Within B2GP-PLYP-D3(BJ)//ωB97X-D3(BJ), the gas-phase ion-pair formation e⁻ + LaHEt2 → LaEt2⁺ + H⁻ + e⁻ (remark: not checked against measurements) is found to have a 0 K thermochemical threshold energy of 7.03 eV.